DFT results

At the rev-vdW-DF2 level, Hf2SSe3 in P3m1 shows a lowest optical phonon at the zone centre (negative if imaginary) of 22.38 cm⁻¹. At the LDA level, PtRh5 in #65 shows a volume of 13.5 Å³/atom. At the PET-OMat-S (machine-learned potential) level, TiV3W8 in #115 (remark: without LO-TO splitting) shows a highest zone-center phonon of 304 cm-1. At the PBEsol level, AgCo4W3 in #156 shows a density of states within about 0.2 eV of the Fermi level of 1.020 states/eV per atom, a spin polarisation near the Fermi level of -33.99 % and a largest spin moment on one atom of 1.693 μB. According to r2SCAN, HgMnNi6 in #123 has a magnetic moment of 0.87 μB/atom. At the PET-MAD-S 1.6 (machine-learned potential) level, Au2InSb in #123 (under uniaxial strain of +0.5% in the [100] direction) shows an energy relative to the unstrained cell of -0.048 meV/atom and a uniaxial stress, positive in tension of -0.141 GPa. At the PBEsol level, ordered Sn0.2Ge0.8Se in #12 (under uniaxial strain of -1% in the [100] direction) shows a volume of 22.3 Å³/atom. At the mBEEF level, C10H8N2O2Te in P-1 (remark: doubtful: it includes the strain energy of another functional's geometry) shows a formation energy of -0.08 eV/atom.